Simulation summary

gas-phase dissociation Ru(EtCp)Me(CO)⁺ → Ru(EtCp)Me⁺ + CO; ωB97M-V//ωB97X-D3(BJ) (remark: not checked against measurements); 0 K dissociation energy 1.46 eV